Computed values

When In_Mg (site 3 of 3) in Mg₅Se₂Te₃ in C2/m (substitution level 1/15) is calculated with DFT (r2SCAN), the lattice constant a is 7.092 Å, the lattice constant b is 4.095 Å, the lattice constant c is 16.84 Å, the mean distance from the doped site to its 6 nearest neighbours is 2.977 Å and the change in volume per atom is 1.489 %.